AlBiK in I4_1/amd was studied in r2SCAN, where its ρ_calc equals 3.79 g/cm^3, its decomposition energy (negative if stable) equals 83 meV/atom and its crystal binding energy relative to isolated atoms equals 2.52 eV atom⁻¹.

CuHgO6Se2 in P2_1/c was studied in r2SCAN, where its ρ_calc equals 5.80 g/cm^3, its decomposition energy (negative if stable) equals -7 meV/atom and its crystal binding energy relative to isolated atoms equals 3.39 eV atom⁻¹.

Ga3InSb4 in C2 was studied in r2SCAN+rVV10, where its ρ_calc equals 5.64 g/cm^3, its decomposition energy (negative if stable) equals 5 meV/atom and its crystal binding energy relative to isolated atoms equals 3.07 eV atom⁻¹.

AlB4BeMn4 in Pmmm was studied in r2SCAN, where its ρ_calc equals 5.51 g/cm^3, its decomposition energy (negative if stable) equals 41 meV/atom, its crystal binding energy relative to isolated atoms equals 4.87 eV atom⁻¹ and its DOS at the Fermi level equals 0.38 per eV per atom.

Within r2SCAN+rVV10, La3NbS5 in R-3 is found to have a ρ_calc of 4.79 g/cm^3, a decomposition energy (negative if stable) of 266 meV/atom, a crystal binding energy relative to isolated atoms of 5.86 eV atom⁻¹ and a DOS at the Fermi level of 0.28 per eV per atom.

Ge5C2F2 in P21/m was studied in r2SCAN+rVV10, where its ρ_calc equals 4.26 g/cm^3, its decomposition energy (negative if stable) equals 96 meV/atom, its crystal binding energy relative to isolated atoms equals 4.81 eV atom⁻¹ and its DOS at the Fermi level equals 0.04 per eV per atom.

Ho2O12S3 in Pbcn was studied in r2SCAN, where its ρ_calc equals 3.76 g/cm^3 and its decomposition energy (negative if stable) equals -232 meV/atom. Experiment gives Ho2O12S3 (phase not stated) a density of 3.83 g/cm³ (296 K, sample not very pure, pycnometry).

Ga2HfIn in P2/m was studied in r2SCAN, where its ρ_calc equals 9.14 g/cm^3, its decomposition energy (negative if stable) equals 28 meV/atom, its crystal binding energy relative to isolated atoms equals 3.96 eV atom⁻¹ and its DOS at the Fermi level equals 0.27 per eV per atom.

Al4Ge3Se4Si in P3m1 was studied in r2SCAN+rVV10, where its ρ_calc equals 3.86 g/cm^3, its decomposition energy (negative if stable) equals 33 meV/atom and its crystal binding energy relative to isolated atoms equals 4.12 eV atom⁻¹.

Ba3P3Ru in P1 was studied in r2SCAN, where its ρ_calc equals 5.14 g/cm^3, its decomposition energy (negative if stable) equals 68 meV/atom, its crystal binding energy relative to isolated atoms equals 4.36 eV atom⁻¹ and its DOS at the Fermi level equals 0.11 per eV per atom.

Within r2SCAN, CGeZn in P1 is found to have a ρ_calc of 5.05 g/cm^3, a decomposition energy (negative if stable) of 57 meV/atom, a crystal binding energy relative to isolated atoms of 4.27 eV atom⁻¹ and a DOS at the Fermi level of 0.10 per eV per atom.

BiSb2Se5 in C2/m was studied in r2SCAN+rVV10, where its ρ_calc equals 5.97 g/cm^3, its decomposition energy (negative if stable) equals 53 meV/atom and its crystal binding energy relative to isolated atoms equals 2.97 eV atom⁻¹.

Within r2SCAN, AgCu4Pd3 in Im-3m is found to have a ρ_calc of 10.52 g/cm^3, a decomposition energy (negative if stable) of 12 meV/atom, a crystal binding energy relative to isolated atoms of 3.94 eV atom⁻¹ and a DOS at the Fermi level of 0.23 per eV per atom.

Within r2SCAN+rVV10, Na2SSnTe2 in Cmc2_1 is found to have a ρ_calc of 3.72 g/cm^3, a decomposition energy (negative if stable) of 58 meV/atom and a crystal binding energy relative to isolated atoms of 3.04 eV atom⁻¹.

Within r2SCAN+rVV10, S5W2 in P1 is found to have a ρ_calc of 6.35 g/cm^3, a decomposition energy (negative if stable) of 10 meV/atom and a crystal binding energy relative to isolated atoms of 5.37 eV atom⁻¹.

Within r2SCAN, GePd6Sn2 in P-62m is found to have a ρ_calc of 10.66 g/cm^3, a decomposition energy (negative if stable) of -18 meV/atom, a crystal binding energy relative to isolated atoms of 4.44 eV atom⁻¹ and a DOS at the Fermi level of 0.20 per eV per atom.

Within r2SCAN, B3Li2N3O in Pmm2 is found to have a ρ_calc of 3.04 g/cm^3, a decomposition energy (negative if stable) of 400 meV/atom and a crystal binding energy relative to isolated atoms of 5.51 eV atom⁻¹.

NNi9 in C2/m was studied in r2SCAN, where its ρ_calc equals 8.82 g/cm^3, its decomposition energy (negative if stable) equals 56 meV/atom, its crystal binding energy relative to isolated atoms equals 4.61 eV atom⁻¹ and its DOS at the Fermi level equals 0.92 per eV per atom.

Ba2O5Sr3 in R-3m was studied in r2SCAN, where its ρ_calc equals 5.56 g/cm^3, its decomposition energy (negative if stable) equals 13 meV/atom and its crystal binding energy relative to isolated atoms equals 5.24 eV atom⁻¹.

Ca2Fe2TaN5 in P21 was studied in r2SCAN, where its ρ_calc equals 5.26 g/cm^3, its decomposition energy (negative if stable) equals 48 meV/atom and its crystal binding energy relative to isolated atoms equals 5.44 eV atom⁻¹.

In in Cmce (no spin) was studied in r2SCAN, where its ρ_calc equals 6.60 g/cm^3, its crystal binding energy relative to isolated atoms equals 2.42 eV atom⁻¹ and its DOS at the Fermi level equals 0.219 per eV per atom. As measured, In (I4/mmm) has a cohesive energy of 2.49 eV per atom (heat of sublimation). As measured, In (distorted ccp, I4/mmm) has a density of 7.31 g/cm³.

Within r2SCAN+rVV10, AsO4W in P2_1 is found to have a ρ_calc of 6.25 g/cm^3, a decomposition energy (negative if stable) of 34 meV/atom, a crystal binding energy relative to isolated atoms of 5.69 eV atom⁻¹ and a DOS at the Fermi level of 0.05 per eV per atom.

Within r2SCAN, Ag3InO8P2 in C2/m is found to have a ρ_calc of 5.90 g/cm^3, a decomposition energy (negative if stable) of 5 meV/atom and a crystal binding energy relative to isolated atoms of 4.56 eV atom⁻¹.

Within r2SCAN, O5Y3 in P6_3/mcm is found to have a ρ_calc of 5.90 g/cm^3, a decomposition energy (negative if stable) of 188 meV/atom and a crystal binding energy relative to isolated atoms of 6.76 eV atom⁻¹.